Calculated properties

[r2SCAN] rhombohedral B₆O [R-3m]: formation energy = -0.76 eV/atom
[PBE] rock-salt ZrC [Fm-3m]: formation energy = -0.94 eV/atom [experiment: formation enthalpy = -197 kJ/mol (fcc metal sublattice, 298 K)]
[PBE] Cu2ScPd [P4/mmm] (remark: doubtful: it includes the strain energy of another functional's geometry): formation energy = -0.33 eV/atom
[SevenNet-l3i5 (machine-learned potential)] hexagonal LaIr₃Si₂ [P6/mmm]: formation energy = -0.96 eV/atom
[PBEsol] TiHfGe2 [P-6m2]: formation energy = -0.46 eV/atom
[MACE-MPA-0 (machine-learned potential)] orthorhombic TaWSe₄ [Cmmm]: formation energy = -0.34 eV/atom
[rSCAN] Ge2SbAlTe5 [P3m1] (remark: doubtful: it includes the strain energy of another functional's geometry): formation energy = -0.14 eV/atom
[PBE] rock-salt AgF [Fm-3m]: formation energy = -0.95 eV/atom [experiment: formation enthalpy = -48.5 kcal/mol (NaCl type, 298 K)]